When Ti3AlC(001)/a-HfO2/Ti3AlC(001) stack with an interstitial O (interface 1, 1.2 Å from the electrode's surface plane, 7.2×10¹³ /cm²) is calculated with LAK (remark: one site in one model; far spins add noise; not checked against measurements), the defect formation energy, E_F set by the metal electrode, μ from the total energy of the O2 molecule is -4.71 eV. When O vacancy in amorphous HfO2 stack with Pt(111) electrodes (within the amorphous HfO2 layer, d = 9.4 Å from the electrode's outermost plane, interface 1, 4 Hf neighbours, 9.9×10¹³ cm^-2) is calculated with r2SCAN (remark: one site in one model; includes a wider rearrangement of the stack; a lone defect's would differ; not checked against measurements), the defect formation energy, E_F set by the metal electrode, μ from the total energy of the O2 molecule is 2.71 eV and the E_scav(O), this site → interstitial in the electrode interior (negative = exothermic) is 3.73 eV. We ran r2SCAN on Cl on O's site in a stack of orthorhombic Hf0.5Zr0.5O2 between W(001) electrodes with 6.0 more O per nm² (d = 1.5 Å from the electrode's outermost plane, interface 1, 1 W + 2 Zr coordination, 7.5×10¹³ cm^-2) (remark: one site in one model; the defect moves or rebonds away from this site; not checked against measurements) and found that its defect formation energy at the electrode Fermi level, referenced to Cl2 and O2 molecules is 3.49 eV. We ran PBEsol on O on N's site in a stack of amorphous Al2O3 between TiN(001) electrodes with 5.2 more O per nm² (topmost electrode plane facing the oxide at interface 1, 5 Ti ligands, N_s = 8.6×10¹³ cm⁻²) (remark: one site in one model; not checked against measurements) and found that its defect formation energy at the electrode Fermi level, referenced to O2 and N2 molecules is -2.37 eV.